Simulation summary

Formula; Space group; System; Functional; Remark; Result; experiment
(100) La5P4As surface; #71; 8.5 Å thick layer; DFT (r2SCAN); -; surface energy per unit area 1.21 J/m2; -
InAl3As3Sb; Cm; -; mBEEF; -; harmonic average of the effective mass of holes over crystal directions 0.217 m_0; -
(001) Sn2GeSi surface; #11; 7.0 Å thick hydrogen-passivated film; hybrid DFT (HSE06); -; theoretical VBM–CBM gap 1.37 eV; -
cubic BaMoO3; -; point defect Ce_Ba, 25% Ce doping; rMS-RPBEl; -; "density of states within about 0.4 eV of the Fermi energy 0.651 states/eV per atom; spin polarization near EF 26.17 %; maximum local spin moment 1.026 μ_B"; -
SrSiBi2O8; #147; -; hybrid DFT (HSE06); -; theoretical VBM–CBM gap 1.92 eV; -
FeSN; #31; -; DFT (LDA); -; "density of states within about 0.4 eV of the Fermi energy 0.390 states/eV per atom; spin polarization near EF -27.26 %; maximum local spin moment 0.803 μ_B"; -
RhPt2B; Pmmn; -; BEEF-vdW; -; density of states within about 0.4 eV of the Fermi energy 0.699 states/eV per atom; -
Ag4CuPd5; #38; -; SevenNet-0 (machine-learned potential); -; "S-wave velocity of the polycrystalline material 1.688 km s⁻¹; ΘD (elastic) 225.1 K"; -
(11-20) Ag3Cu surface; #166; 12.7 Å thick layer; DFT (PBEsol); -; WF 4.24 eV; -
Zn2SnSiAs4; #121; neutral point defect Si_i, 32-atom supercell; DFT (r2SCAN); doubtful; "M_tot per cell 0.222 μ_B; maximum local spin moment 0.026 μ_B"; -
AgS2; Fmmm; sheet, 1 layer; rVV10; -; ionization potential 5.69 eV; -
Rb2ThPbS4; #10; neutral point defect V_S (next to 2 Pb, 3 Rb and 1 Th), 32-atom simulation cell, with respect to the elemental phases; PET-OMat-S (machine-learned potential); -; E_f 3.51 eV; -
(10-10) Y2Pd6Sb3 surface; #189; 13.1 Å thick layer; DFT (r2SCAN); doubtful: the cells may differ in a second way, such as a distortion that only some of them made, so their differences needn't come from the stated change; WF 3.99 eV; -
Si7C; #121; -; hybrid DFT (HSE06); -; theoretical direct band gap 0.964 eV; -
Ca2Nb2O7; #12; point defect In_Ca, 1 out of 6; hybrid DFT (HSE06); -; "theoretical widest band gap in the vicinity of the Fermi level 4.907 eV; theoretical gap between the highest occupied and lowest unoccupied levels 0.000 eV"; undoped Ca2Nb2O7 (phase not stated): band gap = 4.3 eV (powder)
AgCu2PS4; I-42m; Cd substituting for Cu, 1 in 8; MACE-MPA-0+D3(BJ) (machine-learned potential); -; ΔE_sub 0.11 eV; -
TaTe2; #160; 2D sheet, N = 2 layers; r²SCAN+D3(BJ); -; cleavage energy 0.48 J/m2; -
α-cristobalite GeO2; P41212; Ag substituting for Ge, 1 in 8; DFT (r2SCAN); -; ΔE_sub 8.11 eV; -
Ti7VCN7; #160; point defect As_N (site 5 of 7), 4.76% As doping; hybrid DFT (HSE06); -; density of states within about 0.4 eV of the Fermi energy 0.329 states/eV per atom; -
AlGeP; P3m1; -; SCAN; -; theoretical VBM–CBM gap 0.96 eV; -
La4AsTe3; #139; -; hybrid DFT (HSE06); -; "elastic constant C33 145.1 GPa; elastic constant C44 16.84 GPa; Poisson's ratio (Hill) 0.286"; -
TlNbOBr4; #5; 2D sheet, N = 2 layers; DFT (LDA); -; electron affinity (EA) 5.73 eV; -
(11-20) InAlPSb surface; #160; 10.5 Å thick layer; DFT (PBEsol); -; ionization potential 4.75 eV; -
FeCo2Ge2; #51; point defect Au_Co (11-fold site), 1 out of 12; DFT (PBEsol); doubtful: it relaxed to a cell whose proportions differ from the given one's by over 8%; ΔE_sub 1.72 eV; -